| Formula | System | Theory | Remark | Marcus capture barrier (electron capture at charge +1) [eV] |
|---|---|---|---|---|
| diamond cubic silicon | substitutional Se complexed with a Cl interstitial defect (Se_{Si}–Cl_{i}), total magnetization (μB): 0 for q = +1, 1 for q = 0 | HISS | it has rearranged away from the named sites; depends on the cell's size; such barriers missed their lab check, and real ones can be far lower | 0.03 |